First-principles data

1. B1 lead selenide, point defect Mg_Pb: DD-RSH-CAM distance from the Mg atom to its nearest neighbour, Se (charge 0) 2.79 Å, displacement of the Mg atom from the lattice site (charge 0) 0.01 Å